Computed values

## surface reaction BBB_ads → B2_ads + B_ads on single-crystal Ru(101̄5)
harmonic transition-state theory on RPBE//rev-vdW-DF2 results
log10 of the forward rate coefficient in s⁻¹ at 200 °C: 4.3
log10 of the forward rate coefficient in s⁻¹ at 300 °C: 5.8
log10 of the forward rate coefficient in s⁻¹ at 400 °C: 6.8
log10 of the site-normalized backward rate constant in s⁻¹ at unit coverages, 300 °C: 8.9

## H-elimination step cyclo[CH(O)CH₂CHCHCHCH]* → cyclo[CCH₂CH(O)CHCHCH]* + H* on an Mo(110) slab
harmonic transition-state theory on r2SCAN+rVV10//rev-vdW-DF2 results
remark: the same calculation in rev-vdW-DF2 missed its lab check on barriers
log10 of the forward rate coefficient in s⁻¹ at 200 °C: 7.5
log10 of the forward rate coefficient in s⁻¹ at 300 °C: 8.5
log10 of the forward rate coefficient in s⁻¹ at 400 °C: 9.2
log10 of the site-normalized backward rate constant in s⁻¹ at unit coverages, 300 °C: 3.9